Within PBEsol, tetragonal W-Ru-Ir compound WRuIr2 (P4/mmm) is found to have a phonon-limited resistivity at 300 K of 10.8 μΩ cm.
tetragonal Ir-Pd compound IrPd (P4/mmm) was studied in r2SCAN, where its phonon-limited resistivity at 300 K equals 8.8 μΩ cm.
rhombohedral Rh-Ir-Al compound RhIr2Al4 (R-3m) was studied in PBEsol, where its phonon-limited resistivity at 300 K equals 12.9 μΩ cm.
tetragonal Pt-Cu-Al compound Pt2CuAl (P4/mmm) was studied in PBEsol, where its phonon-limited resistivity at 300 K equals 11.5 μΩ cm.